- PtCoGeSi (space group P4mm): GGA-PBEsol average volume per atom 13.5 Å^3/atom
- ordered PdSe1.5S0.5 (space group Pc), As_Se (site 2 of 3), 8.33% As: r2SCAN meta-GGA DOS within ~0.4 eV of EF 0.536 states/eV per atom
- FeB-type YNi (space group Pnma), (010) surface, 8.1 Å film: r2SCAN meta-GGA workfunction 3.43 eV
- Ta2TiC3 (space group I4/mmm), Nb substituting for Ti, 1 in 5: GGA-PBEsol DOS within ~0.4 eV of EF 0.307 states/eV per atom
- HfTaSe4, 2D form: GGA-PBE workfunction 4.82 eV
- goethite (HFeO2) (space group Pnma), H_i^×, 32-atom cell: GGA-PBE largest host-atom relaxation distance 0.891 Å
- Ga2AlAs3 (space group P3m1), Ga_As^× (next to 1 Al and 3 Ga), 54-atom cell: DFT-LDA (remark: doubtful) cell spin magnetic moment 0.240 Bohr magnetons, maximum atom-resolved spin moment 0.062 Bohr magnetons
- (11-20) ordered Cd0.5Hg0.5Te surface (space group P3m1), 9.2 Å film: GGA-PBEsol specific surface energy 0.19 J m-2
- (001) ordered Hf0.5Zr0.5O2 surface (space group P21), 10.6 Å film: GGA-PBEsol electron affinity 0.98 eV
- (110) tungsten surface (space group Im-3m), 20.1 Å film: vdW-DF-cx DOS within ~0.2 eV of EF 0.581 states/eV per atom
- GeC (space group P3m1), B substituting for C (site 4 of 5), 1 in 20: GFN1-xTB (tight binding) calculated widest band gap in the vicinity of the Fermi level 2.670 eV, calculated occupied-unoccupied gap 0.000 eV
- InGa5N6 (space group P3m1), C_N (site 1 of 6), 1 in 18: PBEsol+D3(BJ) (remark: doubtful: it includes the strain energy of another functional's geometry) substitution energy E_sub 3.70 eV
- WMoAs2I2, 2D form: revPBE DOS within ~0.4 eV of EF 0.451 states/eV per atom
- ordered Sn0.5Ge0.25Si0.25 (space group P3m1), Ga_Si (next to 1 Si and 3 Sn), 25% Ga: DFT-LDA DOS within ~0.4 eV of EF 0.179 states/eV per atom
- hafnium trisulfide (space group P21/m), 2D form, 1 layer: GGA-PBEsol ionization potential 5.88 eV
- TiSnO4 (space group Pmn21): HSEsol calculated widest band gap in the vicinity of the Fermi level 3.367 eV, calculated occupied-unoccupied gap 3.367 eV
- SnSSe (space group P2/m), 2D form, 2 layers: PBE0 ionization potential 6.99 eV
- YRu3AlSi (space group P-6m2), Sc_Y, 1 in 6: GGA-PBEsol cell length a 5.461 Å, unit cell dimension c 3.729 Å, average distance from the dopant site to its 20 nearest neighbors 3.274 Å, volume change per atom -0.541 %
- fluorite-type Al2Cu (space group Fm-3m): GGA-PBE DOS within ~0.2 eV of EF 0.282 states/eV per atom, mean carrier speed at the Fermi energy 11.40 10⁵ m/s
- ordered In0.5Ga0.5N (space group Pmn21): GGA-PBE average volume per atom 13.8 Å^3/atom
- (11-20) δ-tungsten mononitride surface (space group P-6m2), 10.0 Å film: r2SCAN meta-GGA workfunction 4.46 eV [expt.: WN (phase not stated): work function = 5 eV (capacitor top electrode material)]
- willemite-II Si3N4 (space group I-43d), Al substituting for Si, 1 in 12: rSCAN (remark: doubtful: it includes the strain energy of another functional's geometry) substitution energy E_sub 1.01 eV
- PtPd3Ni2Si3 (space group Amm2): GGA-PBE DOS within ~0.4 eV of EF 0.232 states/eV per atom
- (110) cubic boron nitride surface, 10.3 Å film: GGA-PBEsol (remark: doubtful: it includes the strain energy of another functional's geometry) specific surface energy 3.14 J m-2
- KNaI2 (space group R-3m), (11-20) surface, 4.7 Å film: PW91 electron affinity 1.34 eV
- NbW2Si6 (space group Fmmm): GGA-PBE DOS within ~0.2 eV of EF 0.272 states/eV per atom
- Ag2Cu3Cl4Br (space group R3m): PET-OMat-S (machine-learned potential) average volume per atom 22.8 Å^3/atom
- (110) chalcopyrite cadmium tin arsenide surface, 6.5 Å film: r2SCAN meta-GGA calculated band gap 0.56 eV [expt.: bulk CdSnAs2 (chalcopyrite, I-42d): band gap = 0.26 eV (0 K)]
- (11-20) AgIn surface (space group P-6m2), 6.5 Å film: r2SCAN meta-GGA workfunction 4.13 eV
- ZrSi2 (space group Cmcm), (001) surface, 3.7 Å film: GGA-PBEsol mean nearest-neighbor separation 2.479 Å, slab thickness between the outermost nuclei 2.067 Å, separation of the closest pair of atoms 2.341 Å
- NaLiH4N2 (space group Fdd2): revPBE+D3(BJ) enthalpy of formation -0.46 eV atom⁻¹
- (0001) corundum-type indium oxide surface (space group R-3c), 7.3 Å film: PBEsol+D3(BJ) (remark: doubtful: it includes the strain energy of another functional's geometry) specific surface energy 1.44 J m-2